Ga₄Al₃As₇ [No. 44] by DFT-HSE06 => calculated largest energy gap near the Fermi level 1.806 eV, calculated gap between the highest occupied and lowest unoccupied levels 1.806 eV
alpha-quartz germania [No. 152], Ni_Ge center, doped with 16.7% nickel by GW (G0W0@r2SCAN) => calculated largest energy gap near the Fermi level 1.525 eV, calculated gap between the highest occupied and lowest unoccupied levels 1.525 eV; vs observed: undoped GeO2 (hexagonal, quartz type, P3121): band gap = 6.6 eV
ScGaN₂ [No. 12], neutral V_Ga center, supercell size: 32 atoms by DFT-HSE06 => calculated largest energy gap near the Fermi level 2.460 eV, calculated gap between the highest occupied and lowest unoccupied levels 0.000 eV
In₂GaAl₃P₆ [No. 5], Mg_In center (site 1 of 2), 1-in-6 replacement by DFT-r2SCAN => calculated largest energy gap near the Fermi level 1.830 eV, calculated gap between the highest occupied and lowest unoccupied levels 0.000 eV